## Ni5GeS2 (space group I4/mmm, tetragonal), two-dimensional (2D) nanosheet, N = 2 layers
HISS results
electron work function: 5.8 eV

## Ir2NiO6 (space group P42/mnm, tetragonal), (001) slab, 4.6 Å slab
BEEF-vdW results
remark: doubtful
DOS within ~0.2 eV of E_F: 0.705 states/eV per atom
DOS spin polarization near E_F: 86.83 %
maximum spin magnetic moment on a single atom: 0.819 μB